According to DD-PBE0 on HSE06 geometries, F on O's site next to Lu on Hf's site in monoclinic HfO2 (P21/c) (charge -1, spin 1/2, on the O site with 3 Hf at a mean 2.08 Å, about C1 symmetry, nucleus: Hf with 7 O at 2.04 to 2.26 Å, 5.65 Å from the atom with the most spin) has a spin-up minus spin-down electron count in the atom's Voronoi cell of 0.011 electrons. At the PBEsol on HSE06 geometries level, a Cd dopant on a Si site in zinc-blende Si0.5Ge0.5 (F-43m) (an ordered alloy, charge -1, spin 1/2, about Cs symmetry, nucleus: Ge with 3 Si at 2.37 to 2.38 Å and 1 Cd at 2.63 Å, with the most spin) (remark: sensitive to the k-mesh) shows a spin-up minus spin-down electron count in the atom's Voronoi cell of 0.189 electrons. At the HSE06 level, substitutional S in c-elemental silicon (charge +1, spin 1/2, about Td symmetry, nucleus: Si with 4 Si at 2.36 Å, 6.59 Å from the atom with the most spin, mean of 12 alike) shows a spin-up minus spin-down electron count in the atom's Voronoi cell of 0.000 electrons. At the DD-PBE0 on HSE06 geometries level, the complex formed by a F dopant on an O site and a F dopant on an O site in bixbyite yttrium(III) oxide (charge -1, spin 1/2, about C1 symmetry, nucleus: Y with 6 O at 2.25 to 2.37 Å, 3.65 Å from the atom with the most spin) shows a spin-up minus spin-down electron count in the atom's Voronoi cell of 0.132 electrons. According to DD-PBE0 on HSE06 geometries, the complex formed by a Sc dopant on a Si site and a native C interstitial in 4H-carborundum (4H polytype, charge -2, spin 1/2, on the quasi-cubic site of Si, about Cs symmetry, nucleus: Si with 5 C at 1.86 to 1.94 Å, 1.86 Å from the atom with the most spin) has a spin-up minus spin-down electron count in the atom's Voronoi cell of 0.016 electrons. According to PBEsol on HSE06 geometries, a Cr dopant on a Ga site in α-gallium(III) nitride (charge -1, spin 2, about C3v symmetry, nucleus: Cr with 4 N at 2.02 to 2.10 Å, part of the defect and with the most spin) has a spin-up minus spin-down electron count in the atom's Voronoi cell of 3.411 electrons. At the PBEsol on HSE06 geometries level, the complex formed by a Hf dopant on a Si site and a Hf dopant on a Si site in α-quartz silicon dioxide (P3_221) (charge -1, spin 1/2, about C1 symmetry, nucleus: Hf with 4 O at 1.95 to 1.98 Å, part of the defect and with the most spin) shows a spin-up minus spin-down electron count in the atom's Voronoi cell of 0.364 electrons. At the PBEsol on HSE06 geometries level, the complex formed by substitutional S and substitutional Si in germanium-I (at the measured lattice, charge +1, spin 1/2, about Cs symmetry, nucleus: Ge with 4 Ge at 2.44 to 2.45 Å, 3.92 Å from the atom with the most spin, mean of 2 alike) shows a spin-up minus spin-down electron count in the atom's Voronoi cell of 0.022 electrons. At the HSE06 level, the complex formed by a P dopant on a Si site and a H interstitial defect in zircon-type hafnium orthosilicate (charge -1, spin 1/2, about C1 symmetry, nucleus: Hf with 8 O at 2.09 to 2.33 Å, 3.76 Å from the atom with the most spin) (remark: this charge is never the stable one) shows a spin-up minus spin-down electron count in the atom's Voronoi cell of 0.028 electrons, a spin-up minus spin-down s occupation in the atom's PAW sphere of 0.001 electrons, a local p-channel spin population (PAW-sphere projection) of 0.001 electrons and a d-projected spin magnetization within the atom's PAW sphere of 0.027 electrons. At the DD-PBE0 on HSE06 geometries level, the complex formed by a Hf dopant on a La site and a vacancy on the La sublattice in hexagonal lanthanum(III) oxide (charge -1, spin 1/2, about C1 symmetry, nucleus: La with 7 O at 2.35 to 2.77 Å, 2.5 Å from the atom with the most spin) (remark: this charge is never the stable one; not fully relaxed) shows a spin-up minus spin-down electron count in the atom's Voronoi cell of 0.011 electrons. At the DD-PBE0 on HSE06 geometries level, a Tc dopant on a Zn site in B4 zinc(II) oxide (charge +3, spin 1, about C3v symmetry, nucleus: Tc with 5 O at 1.83 to 2.11 Å, part of the defect and with the most spin) shows a spin-up minus spin-down electron count in the atom's Voronoi cell of 1.524 electrons. According to r²SCAN on HSE06 geometries, an Ag dopant on a Sn site in tetragonal rutile stannic oxide (charge 0, spin 1/2, about C2h symmetry, nucleus: Sn with 6 O at 2.06 to 2.07 Å, 5.73 Å from the atom with the most spin, mean of 4 alike) has a spin-up minus spin-down electron count in the atom's Voronoi cell of 0.000 electrons. According to r²SCAN on HSE06 geometries, a Mn dopant on a Si site in sinoite (disilicon dinitride oxide) (charge -1, spin 2, about C1 symmetry, nucleus: Si with 1 O at 1.64 Å and 3 N at 1.67 to 1.74 Å, 3.13 Å from the atom with the most spin) has a spin-up minus spin-down electron count in the atom's Voronoi cell of 0.015 electrons. According to r²SCAN on HSE06 geometries, the complex formed by an Al dopant on a Zr site and a F dopant on an O site in ordered Hf0.5Zr0.5O2 (Pc) (polar orthorhombic phase, Hf and Zr in alternate (001) planes, charge +1, spin 1/2, on the O site with 2 Hf and 1 Zr at a mean 2.11 Å, about C1 symmetry, nucleus: Hf with 7 O at 2.05 to 2.29 Å, 3.64 Å from the atom with the most spin) (remark: a lower, rearranged state exists) has a spin-up minus spin-down electron count in the atom's Voronoi cell of -0.001 electrons. At the DD-PBE0 on HSE06 geometries level, Os on Ga's site in zinc-blende GaAs (F-43m) (charge 0, spin 1/2, about C3v symmetry, nucleus: Ga with 4 As at 2.45 to 2.46 Å, 4.09 Å from the atom with the most spin, mean of 3 alike) (remark: sensitive to the k-mesh) shows a spin-up minus spin-down electron count in the atom's Voronoi cell of 0.036 electrons. At the PBEsol on HSE06 geometries level, the complex formed by a Zr dopant on an Al site and a Zr dopant on an Al site in α-aluminium oxide (charge -1, spin 1/2, about Ci symmetry, nucleus: Zr with 6 O at 2.07 to 2.23 Å, part of the defect and with the most spin, mean of 2 alike) shows a spin-up minus spin-down electron count in the atom's Voronoi cell of 0.325 electrons. At the HSE06 level, Mo on Ti's site in rutile TiO2 (P42/mnm) (charge 0, spin 1, about C2h symmetry, nucleus: Ti with 6 O at 1.89 to 2.00 Å, 2.97 Å from the atom with the most spin, mean of 2 alike) shows a spin-up minus spin-down electron count in the atom's Voronoi cell of 0.024 electrons, a spin-up minus spin-down s occupation in the atom's PAW sphere of 0.002 electrons and a d-projected spin magnetization within the atom's PAW sphere of 0.023 electrons. According to HSE06, the complex formed by a P dopant on a Si site and a Ti dopant on a Si site in beta-trisilicon tetranitride (charge -2, spin 1/2, about C1 symmetry, nucleus: Ti with 4 N at 1.93 to 1.99 Å, part of the defect and with the most spin) has a spin-up minus spin-down electron count in the atom's Voronoi cell of 0.843 electrons, a spin-up minus spin-down s occupation in the atom's PAW sphere of 0.007 electrons, a local p-channel spin population (PAW-sphere projection) of 0.008 electrons and a d-projected spin magnetization within the atom's PAW sphere of 0.798 electrons. At the HSE06 level, the complex formed by a B dopant on an Al site and an Y dopant on an Al site in wurtzite aluminium nitride (charge +1, spin 1/2, about Cs symmetry, nucleus: Y with 5 N at 2.15 to 2.96 Å, part of the defect, 2.96 Å from the atom with the most spin) shows a spin-up minus spin-down electron count in the atom's Voronoi cell of 0.000 electrons, a local p-channel spin population (PAW-sphere projection) of 0.001 electrons, a d-projected spin magnetization within the atom's PAW sphere of -0.001 electrons and a f component of the site's PAW-sphere spin magnetisation of 0.001 electrons. According to HSE06, the complex formed by a Sn dopant on a Ga site and a vacancy on the Ga sublattice in β-gallia (C2/m) (charge -1, spin 1/2, on the Ga site with 4 O at a mean 1.84 Å and the Ga site with 4 O at a mean 1.84 Å, about Cs symmetry, nucleus: Sn with 6 O at 2.02 to 2.06 Å, part of the defect, 3.71 Å from the atom with the most spin) (remark: this charge is never the stable one) has a spin-up minus spin-down electron count in the atom's Voronoi cell of 0.000 electrons. At the HSE06 level, Si on In's site next to a vacancy of In in zinc-blende InP (F-43m) (charge -1, spin 1/2, about C1 symmetry, nucleus: P with 4 In at 2.56 to 2.60 Å, 4.05 Å from the atom with the most spin) shows a spin-up minus spin-down electron count in the atom's Voronoi cell of 0.040 electrons, a spin-up minus spin-down s occupation in the atom's PAW sphere of 0.002 electrons and a local p-channel spin population (PAW-sphere projection) of 0.023 electrons. According to r²SCAN on HSE06 geometries, Ge on Zr's site next to Ge on Zr's site in monoclinic ZrO2 (P21/c) (charge +1, spin 1/2, about Ci symmetry, nucleus: Ge with 5 O at 1.82 to 1.96 Å, part of the defect, 1.85 Å from the atom with the most spin, mean of 2 alike) has a spin-up minus spin-down electron count in the atom's Voronoi cell of -0.009 electrons. At the HSE06 level, a Mn dopant on a B site in c-boron nitride (charge 0, spin 2, about D2d symmetry, nucleus: Mn with 4 N at 1.81 to 1.82 Å, part of the defect and with the most spin) (remark: the ground state is unsure) shows a spin-up minus spin-down electron count in the atom's Voronoi cell of 3.517 electrons, a spin-up minus spin-down s occupation in the atom's PAW sphere of 0.022 electrons, a local p-channel spin population (PAW-sphere projection) of 0.110 electrons and a d-projected spin magnetization within the atom's PAW sphere of 3.350 electrons. According to DD-PBE0 on HSE06 geometries, a Ga-on-P antisite defect in cubic gallium(III) phosphide (charge 0, spin 1, about C3v symmetry, nucleus: Ga with 1 Ga at 2.35 Å and 3 P at 2.36 to 2.37 Å, 2.35 Å from the atom with the most spin) (remark: the ground state is unsure) has a spin-up minus spin-down electron count in the atom's Voronoi cell of 0.004 electrons.